Simulation summary

At the DFT (r2SCAN) level, a substitutional silver impurity at the nitrogen site in dititanium nitride (P4_2/mnm) (rich limits set by the pure elements or spontaneous vacancies, ignoring other compounds) (remark: not checked against measurements) shows an E$_{sol}$(Ag), Ti-rich, μ_Ag = E$_{bulk}$(Ag) of 4.90 eV and an E$_{sol}$(Ag), N-rich, μ_Ag = E$_{bulk}$(Ag) of 9.30 eV.
At the hybrid DFT (HSE06) level, intact Al–O bond near the amorphous Al$_{2}$O$_{3}$/amorphous InGaZnO$_{4}$ interface (0.3 Å into the amorphous InGaZnO4 from interface 1, total charge 0, reaction: among the atoms of Al-O + H2, a step that breaks In-O, Zn-O, Zn-O and H-H and forms Zn-O, Zn-H, Zn-O and O-H) (remark: one path at one site in one model; a more direct path may be much lower; not checked against measurements) shows a forward energy barrier of 1.80 eV and a reverse activation energy of 0.98 eV.
At the LAK level, a V_O defect in the Ti$_{3}$AlC(001)–a-HfO$_{2}$–Ti$_{3}$AlC(001) sandwich (4-fold Hf-coordinated site in a-HfO$_{2}$, 9.2 Å from the electrode's outermost plane at interface 1, 7.2×10¹³ cm⁻²) (remark: one site in one model; not checked against measurements) shows an E$_{f}$(E$_{F}$,electrode) relative to molecular O$_{2}$ of 6.60 eV, a reaction energy for O scavenging from this site by the electrode, interstitial incorporation in its interior (negative = exothermic) of 2.53 eV, a ΔE$_{scav}$ for O from this site into a C vacancy already present in the electrode (< 0 favourable) of 1.14 eV and a ΔE for O transfer from this site to the nearest interface (negative = exothermic) of 1.89 eV.
According to ωB97X-D3(BJ), the gas-phase reaction Ru(cyclo[CHCHCHCHN])(EtCp) + Si(NH2)4 → Ru(NHSi(NH2)3)(EtCp) + cyclo[CHCHCHCHNH] (second reactant: a molecular model of an amino group; surface modeled: silicon nitride) has a Ru–N interatomic distance for the bond that reacts in the first reactant of 2.18 angstrom, a Mayer bond order of the reacting Ru-N bond in the first reactant of 0.42, a Hirshfeld charge of Ru in the first reactant of 0.31 e, an internuclear distance of the reacting H–N bond in the second reactant of 1.01 angstrom and a Mayer bond order (MBO) of the reactive H–N bond in the second reactant of 0.95.
According to ωB97M-V//r2SCAN+rVV10, the reaction O-Hf(NEt2)3* → O-HfH(NEt2)2* + EtN=CHMe (β-hydride elimination; following O-H* + Hf(NEt2)4 → O-Hf(NEt2)3* + HNEt2; the grafted Hf is bonded to one O and one OH of the surface) on hydroxylated (101) surface of α-cristobalite SiO$_{2}$, 4.9 OH nm⁻², all single silanols (1.63 nm² supercell) (remark: not checked against measurements) has a forward reaction barrier, E$_{a}$,fwd of 2.02 eV.
At the hybrid DFT (HSE06) level, a Si vacancy near the interface of pseudomorphic Si0.75Ge0.25 on Si(001) (3.4 Å into the Si from interface 1, at a site bonded to 4 Si) (remark: one site in one model; one charge is only metastable; this method missed its lab check) shows a trap energy E$_{T}$ − E$_{v}$ in Si$_{0.75}$Ge$_{0.25}$ band-edge reference, vertical transition +2 → +1 of -0.07 eV, a relaxation energy after the vertical transition from charge +2 to +1 of 0.09 eV, a trap energy E$_{T}$ − E$_{v}$ in Si$_{0.75}$Ge$_{0.25}$ band-edge reference, vertical transition +1 → +2 of -0.26 eV, a relaxation energy after the vertical transition from charge +1 to +2 of 0.10 eV and a mass-weighted distortion ΔQ (+2/+1) of 2.3 amu^½ Å.
According to r2SCAN+rVV10, wurtzite Al$_{0.75}$Sc$_{0.25}$N with substitutional Zn (4.17% of cations) and substitutional O (4.17% of anions) (zero stress, single Al$_{34}$Sc$_{12}$Zn$_{2}$N$_{46}$O$_{2}$ SQS, monodomain state) (remark: this method missed its lab check) has a d33 of 15.0 pm/V, a d31 of -5.6 pm/V, a d15 of -2.8 pm/V and a d33,f (clamped film, along c) of 9.11 pm/V.
According to r2SCAN+rVV10, the band of the O-H stretch of hydrogen-bonded OH bonded to two Hf (one mode per cell) at the reacting site before the step Mo(CO)6 → Mo(CO)5* + CO on hydroxylated m-HfO$_{2}$(-111) with 2.3 terminal and 2.3 bridging OH groups per nm² (1.3 nm² surface cell) (remark: such values missed their lab check in r2SCAN+rVV10) has a harmonic normal-mode frequency of 3112 cm^-1 and a vibrational wavenumber in the harmonic approximation with hydrogen exchanged for deuterium of 2270 cm^-1.